1. clean NiAl(110) surface, surface Ni atom (bonded to 6 Al and 4 Ni, and to Si of the adsorbate; 0.2 Å below the adsorbate-free surface's top heavy atom) beside intact adsorbed Si(OEt)4, coverage 1.08 per nm²: r²SCAN+rVV10 (remark: partly dissociated, with a bond stretched by over 18%) distance from Ni to its nearest bonded Al neighbour 2.35 Å, longest Ni-Al bond distance 2.58 Å, shortest Ni-Ni bond distance 2.70 Å, Ni-Ni bond length (max) 3.08 Å, Ni–Si(ads) bond length 2.21 Å